| Formula | Space group | System | Method | Remark | Result |
|---|---|---|---|---|---|
| Fe3Co2Ni | P4/mmm | ε_biax = -3.6% in the (001) plane, all other strains zero | PET-OMat-S (machine-learned potential) | - | E(ε) − E(0) 22.82 meV per atom; mean in-plane normal stress in the tension-positive convention -9.378 GPa |
| Ga2AlAs2Sb | Imm2 | +0.75% uniaxial strain along [100] | r²SCAN | - | E(ε) − E(0) 0.425 meV per atom; longitudinal stress in uniaxial tension (+) or compression (−) 0.793 GPa |
| Co2AgCu2 | R-3m | +1.2% (0001) biaxial strain | EAM (force field) | - | E(ε) − E(0) 2.485 meV per atom; mean in-plane normal stress in the tension-positive convention 2.503 GPa |
| Fe7Co | Im-3m | +2.4% (001) biaxial strain | GGA-PBEsol | doubtful | E(ε) − E(0) 12.02 meV per atom |
| ordered WS1.5Se0.5 | P3m1 | -1% (0001) biaxial strain | GFN1-xTB (tight binding) | - | E(ε) − E(0) 2.548 meV per atom; mean in-plane normal stress in the tension-positive convention -2.386 GPa |
| ZnLa2O4 | I4/mmm | [110]–[001] shear strain: +3.38% | GGA-PBEsol | - | E(ε) − E(0) 2.598 meV per atom; τ 1.894 GPa |
| SnGeSc4Te8 | C222 | +2% biaxial strain in the (001) plane | GGA-PBE | - | E(ε) − E(0) 5.709 meV per atom; mean in-plane normal stress in the tension-positive convention 1.509 GPa |
| O3-NaCoO2 | R-3m | +0.8% uniaxial strain along [1-100] | r²SCAN | doubtful | E(ε) − E(0) 0.559 meV per atom |
| ordered SnS0.25Se0.5Te0.25 | Pmmm | [001]–[010] shear strain: +2.25% | rev-vdW-DF2 | - | E(ε) − E(0) 0.599 meV per atom; τ 0.299 GPa |
| cassiterite (tin dioxide) | - | ε_biax = +2% in the (001) plane, all other strains zero | PBE+D3(BJ) | - | E(ε) − E(0) 9.826 meV per atom; mean in-plane normal stress in the tension-positive convention 5.909 GPa |
| ordered Sc0.5Al0.25In0.25N | Pmm2 | -1.6% (001) biaxial strain | SevenNet-l3i5 (machine-learned potential) | - | E(ε) − E(0) 7.207 meV per atom; mean in-plane normal stress in the tension-positive convention -6.510 GPa |
| B6N5P | Cm | +1% (010) biaxial strain | r²SCAN | - | E(ε) − E(0) 3.515 meV per atom; mean in-plane normal stress in the tension-positive convention 8.089 GPa |
| Nb8As3P5 | Cm | +1% biaxial strain in the (001) plane | r²SCAN | - | E(ε) − E(0) 3.045 meV per atom; mean in-plane normal stress in the tension-positive convention 2.966 GPa |
| ordered CsTa0.5Nb0.5O3 | Pmm2 | ε_biax = -3.6% in the (001) plane, all other strains zero | GGA-PBE | - | E(ε) − E(0) 38.16 meV per atom; mean in-plane normal stress in the tension-positive convention -9.328 GPa |
| WSeTe | P-6m2 | +1% (0001) biaxial strain | rev-vdW-DF2 | - | E(ε) − E(0) 2.569 meV per atom; mean in-plane normal stress in the tension-positive convention 1.815 GPa |
| alpha-germanium nitride | - | +2.4% uniaxial deformation along [0001] | SevenNet-0 (machine-learned potential) | - | E(ε) − E(0) 5.134 meV per atom; longitudinal stress in uniaxial tension (+) or compression (−) 5.332 GPa |
| LiBiCl6 | R-3 | +1% uniaxial deformation along [0001] | GGA-PBEsol | - | E(ε) − E(0) 0.118 meV per atom; longitudinal stress in uniaxial tension (+) or compression (−) 0.264 GPa |
| Mg2Cd2Se3Te | P3m1 | +3.6% biaxial strain in the (0001) plane | SevenNet-0+D3(BJ) (machine-learned potential) | - | E(ε) − E(0) 15.50 meV per atom; mean in-plane normal stress in the tension-positive convention 2.263 GPa |
| Cd2ZnS2Se | Imm2 | -2.4% biaxial strain in the (010) plane | PET-OMAD-S (machine-learned potential) | - | E(ε) − E(0) 8.286 meV per atom; mean in-plane normal stress in the tension-positive convention -2.284 GPa |
| HfTiN | Pmn2_1 | +2.4% uniaxial deformation along [010] | MACE-MPA-0 (machine-learned potential) | - | E(ε) − E(0) 5.310 meV per atom; longitudinal stress in uniaxial tension (+) or compression (−) 5.292 GPa |
| β-zinc pyrovanadate | - | -2.4% uniaxial deformation along [100] | GGA-PBEsol | - | E(ε) − E(0) 1.865 meV per atom; longitudinal stress in uniaxial tension (+) or compression (−) -2.014 GPa |
| Ti2MoNiSi4 | Pm | [010]–[001] shear strain: +4.5% | MACE-MPA-0 (machine-learned potential) | - | E(ε) − E(0) 12.08 meV per atom; τ 6.110 GPa |
| hafnium disulfide | Fd-3m | +2% (111) biaxial strain | PET-MAD-S 1.6+D3(BJ) (machine-learned potential) | - | E(ε) − E(0) 6.271 meV per atom; mean in-plane normal stress in the tension-positive convention 2.140 GPa |
| ordered CsCl0.5Br0.5 | C2/m | +1.6% (001) biaxial strain | GGA-PBEsol | - | E(ε) − E(0) 1.171 meV per atom; mean in-plane normal stress in the tension-positive convention 0.339 GPa |
| ordered W0.5Mo0.5Se2 | - | freestanding sheet, in-plane ε_xx = ε_yy = +4.5% | DFT-LDA | doubtful | E(ε) − E(0) 53.09 meV per atom |
| ordered SrZr0.5Ti0.5O3 | Fm-3m | +2% (111) biaxial strain | rigid-ion Morse (force field) | - | E(ε) − E(0) 10.32 meV per atom; mean in-plane normal stress in the tension-positive convention 6.138 GPa |
| TaTi2C2Si | P3m1 | [1-100]–[11-20] shear strain: +3% | MACE-MPA-0 (machine-learned potential) | - | E(ε) − E(0) 4.688 meV per atom; τ 4.075 GPa |
| ordered Ga0.2Al0.8Sb | R3m | ε_biax = +1.5% in the (0001) plane, all other strains zero | PET-OMAD-S (machine-learned potential) | - | E(ε) − E(0) 4.921 meV per atom; mean in-plane normal stress in the tension-positive convention 1.787 GPa |
| CuInGeSe4 | I-4 | ε_biax = +2% in the (001) plane, all other strains zero | r²SCAN | - | E(ε) − E(0) 4.293 meV per atom; mean in-plane normal stress in the tension-positive convention 1.394 GPa |
| PbSiAs2 | R3m | +1.5% (0001) biaxial strain | PBE+D3(BJ) | - | E(ε) − E(0) 2.224 meV per atom; mean in-plane normal stress in the tension-positive convention 0.821 GPa |
| K2BaSi4 | Ima2 | +1.6% uniaxial deformation along [010] | CHGNet 0.3.0 (machine-learned potential) | - | E(ε) − E(0) 0.226 meV per atom; longitudinal stress in uniaxial tension (+) or compression (−) 0.148 GPa |
| ordered PbS0.2Se0.4Te0.4 | R3m | +1.2% (0001) biaxial strain | PET-OMat-S (machine-learned potential) | - | E(ε) − E(0) 1.704 meV per atom; mean in-plane normal stress in the tension-positive convention 0.683 GPa |